LaZn2 in No. 74, after r2SCAN structural relaxation, unit cell with a < c < b
functional: r2SCAN + Boltzmann transport with a constant mean free path
remark: this method missed its lab check; the bands' parts of the mean Hall coefficient nearly cancel, so unequal scattering could change even its sign
ordinary Hall coefficient R_0 at 295 K in a weak field parallel to a (negative for electron-like carriers): 0.314 ×10⁻¹⁰ m³/C
ordinary Hall coefficient for B ∥ b and ω_cτ ≪ 1 at 295 K (R_H < 0 for electrons): -2.19 ×10⁻¹⁰ m³/C
295 K low-field ordinary Hall coefficient (B along c, electrons negative, holes positive): 4.57 ×10⁻¹⁰ m³/C
direction-averaged ordinary low-field Hall coefficient R_H at 295 K (negative for electrons): 0.897 ×10⁻¹⁰ m³/C

LiPtGa2 in Fm-3m, r2SCAN structure
functional: r2SCAN + SOC + Boltzmann transport with a constant relaxation time
remark: the same calculation in r2SCAN missed its lab check on Hall coefficients for a constant mean free path
ordinary Hall effect (OHE) coefficient at 295 K (weak field, negative for electrons): 1.81 ×10⁻¹⁰ m³/C